Calculated properties

With PBEsol on r²SCAN geometries, we obtain for As on Si's site at the double Shockley stacking fault (6,2) on (0001) in SiC (P63mc) (4H polytype, Zhdanov numbers counted towards the Si face, charge +1) (remark: not checked against measurements) a segregation energy (on the site nearest the fault plane, negative if bound, from the side of the polar fault on which the guest's energy is lower) of 0.090 eV and a segregation energy (on the lowest site near the fault, negative if bound, from the side of the polar fault on which the guest's energy is lower) of 0.027 eV.
With PBEsol on r²SCAN geometries, we obtain for Ge substituting for Ru at the (111) coherent twin boundary in cubic elemental ruthenium (Fm-3m) (remark: not checked against measurements; the reference site may not be converged) a segregation energy (on the site nearest the fault plane, negative if bound) of 0.147 eV and a segregation energy (on the lowest site near the fault, negative if bound) of -0.035 eV.